First-principles data

ordered Hf0.25Zr0.75N (space group Cmmm, no. 65) / r2SCAN / incompressibility: 267 GPa
Ti11O18 (10-2) (space group P1, no. 1) / r2SCAN / ΔE_CO* (r2SCAN): -1.025 eV
Cd2ZnSe2S (space group Cmc2_1, no. 36) / HSEsol / E_f: -0.79 eV/atom
ZrNbN2 (space group P4/mmm, no. 123) / r2SCAN+rVV10 / net magnetization: 0.00 Bohr magnetons per atom
rhombohedral Bi2Se3 (space group R-3m) / r2SCAN+D4 / net magnetization: 0.00 Bohr magnetons per atom
LiZn2AlSe4 (space group I-42m, no. 121) / r2SCAN / calculated density: 4.37 g/cm3 / energy above the convex hull of competing phases: 6 meV per atom / cohesive energy: 3.33 eV/atom
ordered In0.5Al0.5N (space group Pmc2_1, no. 26), interstitial sulfur atom / r2SCAN, against HSE06's band edges / depth of the donor charge transition level from the CBM: 1.31 eV / deepest defect transition level, from the nearer of the VBM and CBM: 1.19 eV
kutnahorite (CaMn(CO3)2) / r2SCAN+U / V/N: 11.2 Å^3/atom
CsHgScTe3 (space group Cmcm) / HSE06 / calculated VBM–CBM gap: 1.50 eV
Sc4CoZn3 (space group P4/mmm, no. 123) / revTPSS (remark: the magnetic order is undecided) / net magnetization: 0.05 Bohr magnetons per atom
ZnIn2SnN4 (space group I-42m, no. 121) / r2SCAN / E_f: -0.07 eV/atom
SrIn2P2 (space group P6_3/mmc, no. 194) / DD-r2SCANH with spin-orbit coupling / calculated VBM–CBM gap: 1.22 eV
Sc3Pt7Si4 (space group C2/m, no. 12), interstitial fluorine atom / r2SCAN / binding energy (BE) of one additional F atom: 2.09 eV / volume change on inserting one F atom: 7.3 Å³ / change in total cell magnetisation on addition of one fluorine atom: 0.00 μB
ScTaN2 (space group P4/mmm, no. 123) / r2SCAN / elongation of the equilibrium crystal shape: 1.13 / equilibrium morphology flatness: 1 / Wulff area fraction of the main facet family: 69 % / weighted surface energy γ̄ (Wulff shape): 1.47 J/m² / ΔE_f (5 nm particle): -1.526 eV/atom / A({001})/A_total from the Wulff construction: 30.8 %
Ti2BeB3 (111) (space group Pmm2, no. 25) / RPBE / E_ads(O) from RPBE: -2.43 eV
Ba2NbN3 (space group C2/c) / r2SCAN+rVV10 / modulus of rigidity: 32 GPa / Young's modulus of elasticity: 84 GPa